{"formula": "ordered Zr0.25Ti0.75Si2", "sg": "Amm2", "case": "neutral missing Ti atom (site 2 of 2), 36-atom cell, from the pure elements", "xc": "PBEsol", "energy of formation [eV]": 2.9}